DFT results

* InSbO3 (space group R3m), at 6 GPa: r2SCAN+rVV10 theoretical band gap E_g 3.8 eV
* Bi2Ca2Sr2S (space group I4/mmm): evGW0@r2SCAN theoretical band gap E_g 1.5 eV